formula & system & functional & remark & result \\
\hline
gas-phase dissociative electron attachment e⁻ + HfCpCl → HfCp + Cl⁻ & - & CCSD(T)//ωB97X-D3(BJ) & not checked against measurements; a ground state's spin is unsure; spin-contaminated & thermochemical onset at 0 K 1.80 eV \\
gas-phase dissociative ionization e⁻ + AsH(tBu) → As(tBu)⁺ (rearranged) + H + 2 e⁻ & - & PBE0-D3(BJ)//ωB97X-D3(BJ) & not checked against measurements & thermochemical onset at 0 K 10.58 eV \\
reaction Rh(acac)(CO)2* + O* → Rh(CH3C(O)CHC(CH2)O)(CO)2* + OH* on Rh(111) & acac: acetylacetonate & rev-vdW-DF2 & this method puts whole depositions too far uphill & ΔE of reaction with adsorbates at infinite separation -0.15 eV \\
gaseous RuF3(OH) & name: trifluoro(hydroxo)ruthenium & ωB97M-V without VV10//ωB97X-D3(BJ) & a ground state's spin is unsure & μ 2.33 D \\